Simulation summary

| Formula | System | Method | Remark | Local moment on the Rh atom (charge -3, in its PAW sphere) [μB] |
|---|---|---|---|---|
| α-arsenic selenide | substitutional rhodium on the arsenic site, 4e position, CN = 3 (Se), average neighbour distance 2.42 Å | r2SCAN+rVV10 | the spin is unsure | 0.32 |